DFT results

We ran r2SCAN+rVV10 on HgGaSeBr (P3m1, No. 156) and found that its hole mass (in the ab plane) is 0.60 m_e and its hole mass (along c) is 1.0 m_e.
We ran r2SCAN meta-GGA on Si (Imma, No. 74) and found that its hole mass (along c) is 0.33 m_e, its hole mass (along b) is 0.38 m_e and its hole mass (along a) is 0.49 m_e. In the lab, Si (Fd-3m) shows a hole mass of 0.5 m_e (density-of-states) and a hole mass of 0.56 m_e (averaged value).
We ran r2SCAN meta-GGA on SrAu2O2 (I4_1/amd, No. 141) and found that its hole mass (in the ab plane) is 0.81 m_e and its hole mass (along c) is 2.6 m_e.
When AgSbSe2 (C2/c, No. 15) is calculated with r2SCAN meta-GGA, the hole mass (at 13° from a) is 0.14 m_e, the hole mass (along b) is 0.37 m_e and the hole mass (at 13° from the normal to the ab plane) is 0.69 m_e.
We ran r2SCAN meta-GGA on Ga27As26N (P1, No. 1) and found that its hole mass (at 28° from the normal to the bc plane) is 0.34 m_e, its hole mass (at 15° from [110]) is 0.43 m_e and its hole mass (at 16° from the normal to the ab plane) is 0.64 m_e.
We ran r2SCAN meta-GGA on TlCeNbO5 (C2/c, No. 15) and found that its hole mass (at 4° from the normal to the bc plane) is 2.0 m_e, its hole mass (along b) is 2.5 m_e and its hole mass (at 4° from c) is 5.5 m_e.
When Pm6IrO12 (R-3, No. 148) is calculated with r2SCAN meta-GGA, the hole mass (in the ab plane) is 5.1 m_e and the hole mass (along c) is 8.2 m_e.
When Ba2Cu2US5 (C2/m, No. 12) is calculated with r2SCAN meta-GGA, the hole mass (along b) is 0.81 m_e and the hole mass (at 2° from a) is 6.6 m_e.
When Na3AmI6 (C2) is calculated with r2SCAN+rVV10, the hole mass (at 13° from [101]) is 2.6 m_e, the hole mass (along b) is 4.7 m_e and the hole mass (at 15° from [10−1]) is 15 m_e.
We ran r2SCAN meta-GGA on Lu6Ge4O17 (P2/c, No. 13) and found that its hole mass (along c) is 1.1 m_e and its hole mass (normal to the bc plane) is 23 m_e.
When C11H8BrNO3 (P-1) is calculated with r2SCAN+rVV10, the hole mass (at 20° from c) is 27 m_e.
When C10H13N2O7Re (P-1) is calculated with r2SCAN+rVV10, the hole mass (at 5° from a) is 5.2 m_e and the hole mass (at 5° from the normal to the ab plane) is 28 m_e.
We ran r2SCAN+rVV10 on C4H9B5La2O15 (Cc) and found that its hole mass (at 19° from the normal to the ab plane) is 9.9 m_e, its hole mass (at 19° from a) is 17 m_e and its hole mass (along b) is 26 m_e.
When KTmSe2 (R-3m) is calculated with r2SCAN+rVV10, the hole mass (in the ab plane) is 0.48 m_e and the hole mass (along c) is 3.1 m_e.
When CsRbV2Cl8 (R-3) is calculated with r2SCAN+U+rVV10, the hole mass (in the ab plane) is 14 m_e and the hole mass (along c) is 12 m_e.
We ran r2SCAN meta-GGA on RbSmO2 (R-3m, No. 166) and found that its hole mass (in the ab plane) is 2.0 m_e and its hole mass (along c) is 3.9 m_e.